Simulation summary

According to r2SCAN+rVV10, Sc_Ge (site 1 of 2) in germanium diselenide (Fdd2, #43) (sublattice concentration 1/12) (remark: doubtful: it includes the strain energy of another functional's geometry) has a substitution energy of -2.80 eV.

According to MACE-MPA-0 (machine-learned potential), Cd_Hg in HgMg3Se4 (Pmn2_1, #31) (sublattice concentration 1/4) has a substitution energy of -0.91 eV.

According to hybrid DFT (HSE06), Zn2RhBa (R3m, #160) has a density of states within about 0.2 eV of the Fermi level of 0.376 states/eV per atom and a mean Fermi velocity of 5.094 10⁵ m/s.

According to DFT-PBEsol, Bi_Ag in AgTi2 (I4/mmm, #139) (sublattice concentration 1/9) has a density of states within about 0.4 eV of the Fermi level of 0.880 states/eV per atom.